Simulation summary

a-SiO2 (4.1 OH/nm²), band of the symmetric C-H stretch of CH3 bonded to C (mixed with the antisymmetric C-H stretch of CH3 bonded to N; one mode per cell) at the reacting site after the step O-H* + (O)2Hf(NEtMe)2* → (O)3Hf(NEtMe)* + HNEtMe (earlier: Hf(NEtMe)4 binds at O-H and loses NEtMe as HNEtMe, then the grafted group loses NEtMe as HNEtMe to another O-H), lateral cell size 1.5 nm² by rev-vdW-DF2 (remark: not checked against measurements; one small patch, and a learned potential made the glass; the product may have lower forms) → IR band intensity per simulation cell (electric field along the surface normal) 0.1 km/mol